DFT results

We ran r²SCAN on Nb4C3N in Pm-3m (remark: doubtful: the cell and its end members may not have kept one structure) and found that its ΔE<sub>mix</sub> vs. Fm-3m NbC and Fm-3m NbN is -18.58 meV per atom.
We ran PBE on Nb<sub>2</sub>CN in No. 123 (remark: doubtful: the cell and its end members may not have kept one structure) and found that its ΔE<sub>mix</sub> vs. Fm-3m NbC and Fm-3m NbN is -7.923 meV per atom.